Within DFT (r2SCAN), migration of the Fe interstitial in Ta (tantalum metal) (P42/mnm) is found to have an iron Bader net charge in the minimum-energy state of -1.41 e, a magnetic moment of Fe in the lowest-energy state of 0 Bohr magnetons, a ΔV_rel (ground state) of 12.0 Å^3 and a shortest Fe-Ta distance in the lowest-energy state of 2.17 Å.
Within TASK on r2SCAN geometries, Hf-doped Zn2SnO4 (P4122), 12.5% Hf_Sn, 1.5×10²¹ cm⁻³ (without spin-orbit coupling, periodic arrangement of neutral dopant atoms, undoped bulk r2SCAN cell dimensions) (remark: the same calculation in HSE06 missed its lab check) is found to have a calculated doped-minus-undoped band gap difference using the host-like band edges of 0.171 eV.
An ordered monolayer of the thiol C6H6S (R-SH → RS* + H*, R = phenyl, H* on a surface anion) on bare tetragonal SrTiO3(001), SrO-ended was studied in r2SCAN+rVV10 on rev-vdW-DF2 geometries (remark: not checked against measurements; a small difference, which magnifies errors), where its incremental reaction energy per added molecule (2.20 → 3.30 nm⁻², negative if exothermic) equals -1.0 eV.
O diffusion along the coincidence interface of Mo(110) with N-terminated wurtzite AlN(000-1) (matched at 6:5 surface cells, rotated by 19.5°, AlN strained by 1.4% and -0.6%) was studied in DFT (r2SCAN) (remark: this method missed its lab check; an idealized interface), where its energy difference between substitutional O and the most stable state of O there equals 0.00 eV and its ΔE(O_i) relative to the most stable O state there equals 0.27 eV.
One impact of a neutral 25 eV F atom on free monolayer of h-BN (incident along the normal, aimed at a point 0.1 Å from the highest B atom, on a line that passes 0.10 Å from B at the top and 1.38 Å from N at the top, slab at 0 K, depths below the host's highest atom, negative above it) was studied in r2SCAN molecular dynamics (remark: one trajectory, not a mean), where its projectile's kinetic energy 0.6 fs into the simulation equals 25.42 eV, its projectile's kinetic energy 4.5 fs into the simulation equals 25.50 eV, its projectile's kinetic energy 8.4 fs into the simulation equals 25.37 eV, its projectile's kinetic energy 12.3 fs into the simulation equals 20.67 eV, its projectile's kinetic energy 14.7 fs into the simulation equals 5.30 eV and its projectile's kinetic energy 28.1 fs into the simulation equals 0.90 eV.
Within r2SCAN ΔSCF on r2SCAN+rVV10 geometries, an Al atom (in C2H5Al; bonded to C, and to 3 O of the surface) of the adsorbed product of the step O-H* + O-AlEt2* → (O)2AlEt* + C2H6 (earlier: AlEt3 monomer binds at O-H and loses Et as C2H6) on hydroxylated hexagonal La2O3(0001) (10.0 OH/nm²) (adsorbate coverage of 0.83 per nm²) (remark: its lab check passed, but had no case like this; one of several forms of this termination; the surface is metastable, as it has a lower form; its calibration, in a metal, may not carry over; the product may have lower forms; a little less sure, as it converged slowly) is found to have an Al 2p3/2 BE (vs. E_vac of the adsorbate-free surface, one-point calibration to experiment) of 76.12 eV.
Within rev-vdW-DF2, Si3H8* dissociation to SiH3SiH2SiH2* and H* on NiSi(010) with mixed Ni/Si termination (indexed with b < a < c) (remark: not checked against measurements; an adsorbate has partly split) is found to have a ΔE of reaction with adsorbates at infinite separation of -1.00 eV.
Within DD-RSH-CAM, Hf-site Ta in HfZrO4 (hafnium zirconate) (P21) (atomically ordered alloy) (remark: spin-orbit coupling matters here, and is left out; less sure for a partly filled d or f shell; this method missed its lab check) is found to have a charge-state transition level (2−/4−) referenced to the VBM of 5.91 eV and a charge-state transition level (2−/4−) under the CBM of 0.81 eV.
Within HSE06 on r2SCAN geometries, N on S's site at the S core of the 30° Shockley partial in ZnS (zinc(II) sulfide) (F-43m) (Burgers vector 1/6⟨112⟩, line along ⟨110⟩, glide plane (111), core structure: glide set, unreconstructed, one defect per 15.2 Å of line) (remark: the same calculation in r2SCAN missed its lab check in Si; only the best place tried, as it's hardly bound or is repelled; includes the potential of a charged line, which depends on the cell) is found to have a binding energy to the dislocation (positive = attractive) for a mid-gap Fermi level, charge state +1 at the core and -1 in the bulk of 0.13 eV.
Within DFT (r2SCAN), Mo substituting for Al at the Σ5 (310)[001] symmetric tilt grain boundary in θ-CuAl2 (2.2 at/nm² of solute) (remark: may include another fault beside the boundary) is found to have a d_min(Mo-Al) of 2.60 Å, a d_min(Mo-Cu) of 2.73 Å, a Bader charge of the Mo solute of -1.58 e and a Δδn (normal expansion, relative to clean GB) of -0.02 Å.
a free-standing (100) film of 6 cation layers cut from polar orthorhombic (Pca21) HfO2 (polar axis c, with 2 × (O replaced by 2 F) on each face per 25 Å² cell) was studied in PBEsol on r2SCAN+rVV10 geometries (remark: not checked against measurements; the bare film is only metastable), where its formation energy of the F-substituted slab from the clean slab and HF with loss of H2O, per O replaced by 2 F (negative if favourable) equals -2.088 eV.
Tc on In's site in bixbyite In2O3 (Ia-3) (on the In site with 6 O neighbours at a mean 2.19 Å, net spin 2 μB at charge +2 and 3 μB at charge +1, in a metastable form at charge +1) was studied in DFT (r2SCAN) (remark: from an extrapolated curve; such barriers missed their lab check, and real ones can be far lower), where its classical electron-capture energy barrier from the crossing of the configuration-coordinate curves, initial charge +2 equals 0.05 eV and its Marcus barrier height for electron trapping at the defect with charge +2 equals 0.04 eV.
Within rev-vdW-DF2, outward diffusion of F at the Si-terminated ZrSi2(021) surface (axes c < a < b, 1.6 F atoms/nm², from its most stable site up to 2.58 Å deep to that on the surface) (remark: not checked against measurements) is found to have an overall electronic energy barrier (w/o ZPVE) of 0.40 eV, a zero-point vibrational energy (ZPVE) correction to the barrier height of -0.01 eV and an attempt frequency ν0 (T = 300 °C) of 4.2e+12 s⁻¹.
interstitial H near the interface of pseudomorphic Ge on Si(001) (bonded to 2 Ge (charge +1) or 1 Ge (charge -1), 7.3 Å into Ge from interface 1) was studied in HISS (remark: one site in one model; shallow levels aren't counted), where its thermodynamically stable charge state with the Fermi level at the Ge valence band maximum equals 1 e and its stable defect charge at the n-type limit of the Ge gap (EF = E_CBM) equals -1 e.
Within r2SCAN-D4//ωB97X-D3(BJ), the gas-phase ligand exchange Ni(dmap)2 + SiH(CH3)3 → NiH(dmap) + Si(CH3)3(OCH(CH2N(CH3)2)(CH3)) (dmap: 1-dimethylamino-2-propoxide) (remark: not checked against measurements; the saddle lies below the separated products) is found to have a singlet TS enthalpy relative to isolated reactants (T = 298 K) of 58.3 kJ/mol.
An O atom (bonded to 2 Ga and 1 Zn; to 2 Ga and 2 Zn without the defect; 2.36 Å from the defect) at an O vacancy (charge 0; the missing O was bonded to 1 In and 2 Ga; nearest metals In at 1.3 Å, Ga at 1.8 Å, Ga at 2.4 Å, In at 3.3 Å and Zn at 3.5 Å) in amorphous multicomponent oxide with In, Ga and Zn cations in a mole ratio of 2:3:1 was studied in LAK on r2SCAN geometries (remark: such values missed their lab check; a learned potential made the glass), where its oxygen-17 quadrupolar coupling C_Q equals 4.60 MHz.
Si on Sn's site in free-standing monolayer SnSe (puckered) was studied in hybrid DFT (HSE06) (remark: such sites, shapes and spins missed their lab check), where its overall spin moment when the charge is +2 equals 0.0 Bohr magnetons, its d_min(Si–Se) in charge state +2 equals 2.26 Å, its Bader charge of the Si atom in charge state +2 equals 2.21 e, its overall spin moment when the charge is +1 equals 1 Bohr magnetons, its d_min(Si–Se) in charge state +1 equals 2.28 Å and its Bader charge of the Si atom in charge state +1 equals 1.55 e.
Within RPBE on r2SCAN geometries, Mo diffusing by the vacancy mechanism in RuAl (ruthenium monoaluminide) (Pm-3m) (starting from Mo_Ru + V_Ru, lowest-energy pair with Mo moved to the Al site) (remark: not checked against measurements; an upper bound; activation energies built on it missed their lab check) is found to have a barrier to long-range 3D migration of 2.41 eV and a highest saddle-point energy for solute jumps, relative to the most stable solute–vacancy pair of 1.79 eV.
A complex of C-site O and Si-site Mg in 4H-carborundum (4H polytype, charge +1, spin 1/2, on the hexagonal site of C and the quasi-cubic site of Si, about C1 symmetry, nucleus: Si with 4 C at 1.85 to 1.89 Å, 1.85 Å from the atom with the most spin, the higher in isotropic coupling's size of 2 such) was studied in hybrid DFT (HSE06), where its Voronoi spin population of the atom equals 0.004 electrons, its net s-electron spin within the atom's projector augmented-wave sphere equals -0.003 electrons, its spin-up minus spin-down p occupation in the atom's PAW sphere equals -0.005 electrons and its d-orbital spin population in the atom's PAW sphere equals 0.010 electrons.
a missing O atom with F added near the SiO2/4H-SiC(11-20) interface (distance from interface 1 into the amorphous SiO2: 0.6 Å) was studied in TASK (remark: one site in one model; shallow levels aren't counted), where its thermodynamically stable charge state with EF at the 4H-SiC valence band maximum equals 1 e and its most stable charge state when EF lies at the CBM of 4H-SiC equals -1 e.
an extra Y atom in amorphous La2O3 (Fermi level at mid-gap) was studied in r2SCAN+rVV10 on r2SCAN geometries (remark: not checked against measurements; a learned potential made the glass), where its most stable charge state equals 3 e.
An O atom (bonded to 1 Ga and 3 Zn; 2.52 Å from the defect) at an O vacancy holding one H (charge -1; as H on metal; the missing O was bonded to 1 Ga and 3 Zn; nearest metals Zn at 1.7 Å, Ga at 1.7 Å, Zn at 1.8 Å, Zn at 2.1 Å and Zn at 3.7 Å) in amorphous Ga-Zn mixed oxide with a molar Ga-to-Zn ratio of 1:1 was studied in DFT (r2SCAN) (remark: such values missed their lab check; a learned potential made the glass; it may ionize in a larger cell; metals trap two of the electrons; the sign means little, as η is near 1), where its oxygen-17 quadrupolar coupling C_Q equals -1.94 MHz and its EFG asymmetry parameter η equals 0.98.
Within LAK on r2SCAN geometries, an O atom (bonded to 2 Ga and 1 Zn; 3.51 Å from the defect) at interstitial H (charge +1; as a hydroxyl; nearest metals Ga at 2.4 Å, Ga at 2.6 Å, Zn at 2.6 Å, Ga at 2.6 Å and Zn at 3.2 Å) in amorphous Ga-Zn oxide (Ga:Zn = 2:1) (remark: such values missed their lab check; a learned potential made the glass) is found to have an oxygen-17 quadrupolar coupling C_Q of 3.10 MHz.
Hf-site Mn in HfSiO4 (hafnium orthosilicate) (I41/amd) (total magnetic moment 5 μB for q = +2 and 4 μB for q = +1) was studied in HISS (remark: the spin is unsure; such values missed their lab check), where its reorganization energy in charge state +1, from the optimized geometry of charge state +2 equals 1.95 eV.
A Ga atom (bonded to 5 O; to 4 O without the defect; 3.12 Å from the defect) at an O vacancy (charge +2; the missing O was bonded to 3 Ga; nearest metals Ga at 1.6 Å, Ga at 2.4 Å, Ga at 3.1 Å, In at 3.3 Å and Ga at 3.6 Å) in amorphous In-Ga mixed oxide with a molar In-to-Ga ratio of 1:5 was studied in DFT (r2SCAN) (remark: such values missed their lab check; a learned potential made the glass; includes a lasting rearrangement of the glass), where its nuclear quadrupole coupling constant C_Q of ⁷¹Ga equals -25.0 MHz and its EFG asymmetry parameter η equals 0.53.
Within PBE0-D3(BJ)//ωB97X-D3(BJ), the product complex of the gas-phase ligand exchange Rh(Me-amd)(CO)2 + GeH4 → RhH(CO)2 + GeH3N(C(CH3)(NCH3))(CH3) (singlet; Me-amd: N,N'-dimethylacetamidinate) (remark: not checked against measurements) is found to have a H − H(separated reactants) at 298 K of -5.4 kJ/mol.
Within hybrid DFT (HSE06), Ga on As's site near the interface of Al2O3 on As-terminated GaAs(001) (1.5 Å into the GaAs from interface 2, the lower As-terminated (001) face of GaAs against Al2O3, at a site bonded to 1 Al + 1 As + 2 Ga) (remark: one site in one model) is found to have a net spin magnetic moment in charge state +2 of 0.00 Bohr magnetons, a shortest bond length of the Ga atom, to As, charge state +2 of 2.515 Å and an IAO partial charge on Ga (charge state +2) of 0.03 e.
Within HSE06 on r2SCAN geometries, InGaZnO4 (space group R3m) doped with 1.4×10²¹ cm⁻³ Tl on 11.1% of the Zn sites (gallium and zinc occupying different crystal layers, neutral dopant superlattice, r2SCAN cell parameters of the undoped host, SOC excluded) (remark: not checked against measurements; unreliable, as the coarse k-mesh may polarize the carriers falsely) is found to have a total magnetization per dopant atom of 0.42 Bohr magnetons, a spin magnetic moment at the Tl site of 0.10 Bohr magnetons and a contribution of Tl's neighbours to the magnetic moment of 0.12 Bohr magnetons.
Within HISS, a V_O filled by one H in amorphous In-Sc-O, In:Sc = 5:1 (5 electron-trapping sites sampled, Fermi level at the CBM) (remark: a learned potential made the glass; not checked against measurements) is found to have a site fraction with stable q = +1 of 80 % and a site fraction with stable q = -1 of 20 %.
BaTiO3 (perovskite, 8 f.u. cell, 4 Pb in place of Ba) (one quasirandom cell at its zero-stress lattice parameters, P42mc space group, pseudocubic axes ordered a ≤ b ≤ c) was studied in DFT-LDA (remark: the same calculation in PBEsol on the r2SCAN+rVV10 structure missed its lab check), where its ion-clamped dielectric constant in the a direction equals 7.03, its bb component of the electronic dielectric tensor equals 7.03 and its ε^∞_cc equals 6.49.
Within r2SCAN molecular dynamics, a recoiling Si atom in SiO2 (silicon dioxide) (α-quartz structure, PKA coordinated by 4 O, 180-atom supercell, T = 0 K, recoil direction ~3° from [11-20] and 56° from the direction to a bonded neighbor, impact parameter 0.3 Å to the Si atom 4.9 Å ahead) (remark: this method missed its lab check in oxides) is found to have a TDE for any surviving defect of 34.2 eV.
B on Si's site with added H near the interface of SiO2 on Si(001) (0.6 Å into the Si from interface 1) was studied in hybrid DFT (HSE06) (remark: one site in one model; not checked against measurements), where its E_bind (EF at Si VBM, relative to interstitial H at 7.1 Å depth in Si, positive = bound) equals 1.82 eV, its binding energy EB (reference: H interstitial 7.1 Å into the Si, EF = (EC + EV)/2 in Si, positive means bound) equals 2.38 eV and its E_bind w.r.t. interstitial H lying 7.1 Å into the Si (εF = E_CBM of Si, positive if exothermic) equals 1.79 eV.